{"formula": "non-crystalline InGaZnO₄", "case": "In atom (bonded to 5 O; 3.86 Å from the defect) at an O vacancy (charge 0; the missing O was bonded to 1 In, 1 Ga and 1 Zn; nearest metals Zn at 1.6 Å, Ga at 1.9 Å, In at 1.9 Å, Ga at 2.6 Å and Ga at 3.0 Å)", "xc": "LAK on r²SCAN geometries", "remark": "such values missed their lab check, which had only other elements; a learned potential made the glass", "C_Q (e²qQ/h) of ¹¹⁵In [MHz]": 348}
{"formula": "tetragonal (P42/nmc) phase of Hf₀.₅Zr₀.₅O₂ doped with Y on 6.25% of cation sites, with 1.56% of the O sites vacant for charge compensation", "case": "clamped to the polar phase's (111) plane at -2% biaxial strain, in its own lowest orientation, one quasi-random Hf15Zr15Y2O63 cell", "xc": "DFT (LDA)", "remark": "the same calculation in r2SCAN+rVV10 missed its lab check; the tetragonal cell is distorted, and is tetragonal only on average", "relative energy with respect to the ferroelectric Pca2_1 film [meV per formula unit]": -15.5}
{"formula": "amorphous indium gallium zinc oxide with an atomic ratio of In:Ga:Zn = 5:1:3", "case": "O atom (bonded to 2 In and 2 Zn; 3.12 Å from the defect) at interstitial H (charge +1; as a hydroxyl; nearest metals In at 2.5 Å, In at 2.7 Å, Zn at 2.8 Å, In at 2.9 Å and In at 3.0 Å)", "xc": "LAK on r²SCAN geometries", "remark": "such values missed their lab check; a learned potential made the glass; the sign means little, as η is near 1", "oxygen-17 quadrupolar coupling C_Q [MHz]": 2.84}
{"formula": "the reaction Al(C2H5)3Cl* → Al(C2H5)2Cl* + C2H5* on Al/Ni-terminated NiAl(110)", "xc": "optB88-vdW//rev-vdW-DF2", "remark": "this method puts whole depositions too far uphill", "reaction energy with each species adsorbed separately [eV]": -0.40}
{"formula": "gas-phase electron-impact dissociative ionization Si₂HCl₅ + e⁻ → H⁺ + Si(SiCl₃)Cl₂ + 2e⁻", "case": "parent molecule: pentachlorodisilane", "xc": "PBE0-D3(BJ)//ωB97X-D3(BJ)", "remark": "not checked against measurements", "thermodynamic threshold (T = 0 K) [eV]": 17.16}
{"formula": "F/SiO₂(0001) (α-quartz, F coverage 9.7 nm⁻²)", "case": "etch step (*O)SiF3 + HF(g) + H2O(g) → *OH + H2O(g) + SiF4(g) (HF breaking the last Si-O back bond, with H2O as the proton's relay; once the site has reacted with 1 HF), 1.44 nm² cell", "xc": "r²SCAN+rVV10", "remark": "not checked against measurements", "coadsorption energy E_coads of both reactant molecules (negative = bound) [eV]": -0.85, "relative energy of the separated products (separated reactants = 0) [eV]": -0.09, "ΔE_rxn from isolated reactants to adsorbed products (before desorption) [eV]": -1.30, "total desorption energy of the two gaseous products [eV]": 1.20}
{"formula": "zinc-blende ZnTe", "case": "Bᵢ center", "xc": "hybrid DFT (HSE06)", "remark": "this charge state isn't settled", "B–Te nearest-neighbour bond length for charge +3 [Å]": 2.17, "B–Zn nearest-neighbour bond length for charge +1 [Å]": 1.94, "B–Zn nearest-neighbour bond length for charge 0 [Å]": 2.07, "B–Zn nearest-neighbour bond length for charge -1 [Å]": 2.01}
{"formula": "diamond cubic Si", "sg": "Fd3̄m", "case": "Te_Si center, net spin 1 μB at charge +1 and 0 μB at charge 0", "xc": "DD-r²SCAN", "remark": "from an extrapolated curve; such barriers missed their lab check, and real ones can be far lower", "classical activation energy for electron capture at charge +1, from the CC diagram [eV]": 0.73}
{"formula": "Si–Si scission by 2 HF(aq) in Si(SiH₃)(OH)₂-SiH₃ (Si cluster model)", "case": "3 further explicit waters, etchant at 1 mol/L, its parts already together, associative path", "xc": "r²SCAN-D4/SMD//B3LYP-D4", "remark": "this method missed its lab check; the change with temperature is unreliable", "log10 of the per-bond transition state theory rate in s⁻¹ at 80 °C with 1 M preformed etchant complex": 0.7}
{"formula": "monolayer MoS2", "case": "etch step Cl2(g) → Cl (held as an anion, near the surface but with no covalent bond to it) + Cl (on 1 S) (Cl2 breaking its Cl-Cl bond), 1.40 nm² cell", "xc": "transition-state theory on HSE06-D3(BJ)//r²SCAN+rVV10", "remark": "not checked against measurements; a lower path may exist", "log10 of the reaction rate per free site (s⁻¹) from the gas at 1 Torr and 25 °C": -18.9, "log10 of the reaction rate per free site (s⁻¹) from the gas at 1 Torr and 250 °C": -9.6, "log10 of the reaction rate per free site (s⁻¹) from the gas at 1 Torr and 600 °C": -4.6, "log10 k (k in s⁻¹) at 25 °C, starting from the adsorbed state": -13.6, "log10 k (k in s⁻¹) at 250 °C, starting from the adsorbed state": -2.5, "log10 k (k in s⁻¹) at 600 °C, starting from the adsorbed state": 3.4}
{"formula": "AbA-CbC-stacked antiparallel bilayer with MoSe₂ on top of WSe₂", "case": "sites lettered from the bottom, anions in capitals, strained to a common lattice, in an applied vertical field D/ε0, positive upward, atoms held fixed", "xc": "rev-vdW-DF2", "remark": "not checked against measurements", "clamped-ion out-of-plane polarizability per unit area over ε_0 (derivative of the potential step with respect to the field) [Å]": 11.37}
{"formula": "OSG network (SiCOH) of composition Si₂₇C₁₈O₄₅H₅₄ with 1.5 silicon atoms per CH3 group", "case": "reaction Si-O + H2O → Si-OH + H-O of one molecule with one Si-O bond, at one 1.61 Å bond picked as typical, with the attacked Si bonded to 4 O, and the leaving O to 2 Si at an angle of 145° to the bond", "xc": "r²SCAN on r²SCAN+rVV10 geometries", "remark": "barely checked against measurements; the glass is a bond-switching model; probably about 0.2 eV too low, to judge by coupled cluster on molecules", "E(TS) − E(free molecule) − E(empty glass) [eV]": 1.50, "reaction barrier measured from the molecule's most stable state beside the bond [eV]": 1.84}
{"formula": "one added water molecule (whole or as two hydroxyls) in amorphous In-Zn oxide (In:Zn = 1:1)", "case": "at a site beside a void where it rests at charge 0 as two hydroxyls, with O bonded to Zn at 1.95 Å, Zn at 2.12 Å, In at 2.15 Å, and O bonded to Zn at 2.01 Å, Zn at 2.14 Å, Zn at 2.23 Å", "xc": "HISS", "remark": "a learned potential made the glass; not checked against measurements, and a related check on crystals missed; one site in one model; includes a lasting rearrangement of the glass", "energy difference ΔE (two hydroxyls minus intact molecule) [eV]": 0.02}
{"formula": "SiCl₄ adsorbate on a (111) diamond face whose top carbon atoms each carry one hydrogen atom", "case": "coverage 1.14 per nm², intact", "xc": "rev-vdW-DF2//r²SCAN+rVV10", "remark": "not checked against measurements", "adsorption energy (negative if bound) [eV]": -0.30}
{"formula": "decomposition of surface-bound Mo(cyclo-CCHCHCHCH) to adsorbed Mo and adsorbed cyclo-CCHCHCHCH on molybdenum (321)", "xc": "optB88-vdW//rev-vdW-DF2", "remark": "this method puts whole depositions too far uphill", "reaction energy with each species adsorbed separately [eV]": -0.08}
{"formula": "zinc-blende GaSb", "case": "B_Sb center, charge -2, no free-carrier scattering, 1e20 defects/cm³", "xc": "HSE06 (partly with r²SCAN force constants) + T-matrix and Boltzmann transport", "remark": "the same calculation in r2SCAN missed its lab check on dopants that give free carriers; the defect's scattering is probably a little low", "mean phonon scattering rate at 0.5 THz due solely to defect-induced IFC changes [ns⁻¹]": 0.011, "mean phonon scattering rate at 1 THz due solely to defect-induced IFC changes [ns⁻¹]": 0.30, "mean phonon scattering rate at 1.5 THz due solely to defect-induced IFC changes [ns⁻¹]": 7.9, "mean phonon scattering rate at 2 THz due solely to defect-induced IFC changes [ns⁻¹]": 48, "mean phonon scattering rate at 3 THz due solely to defect-induced IFC changes [ns⁻¹]": 38}